Computed values

## TiN(001)/a-HfO2/TiN(001) stack with 5.2 extra O atoms per nm², Hf atom (bonded to 7 O at 2.02 to 2.54 Å; 3.4 Å into the amorphous HfO2 from the electrode's outer plane) in a stack
r2SCAN ΔSCF results
remark: atoms' shifts narrowly missed their lab check; one small model of the interface; the stack has a lower, rebuilt form; the oxide's binding energies are probably too high
E_B^F(Hf 4f, solid) − E_B^V(Hf 4f, HfF4 gas): -8.72 eV